* Rb<sub>2</sub>CdF<sub>2</sub>I<sub>2</sub> (I4/mmm): r²SCAN+D3(BJ) static dielectric constant 7
* ordered PtI<sub>0.75</sub>Br<sub>1.25</sub> (P1): PBEsol (remark: doubtful) static dielectric constant 10
* fergusonite LaNbO4 (C2/c), -2% biaxial strain in the (010) plane: r²SCAN static dielectric constant 27; vs experiment: unstrained LaNbO4 (C2/c): static permittivity = 19.3 (ceramic, microwave frequency)
* SrBi2ZrO6 (R3), at 6 GPa: r²SCAN static dielectric constant 33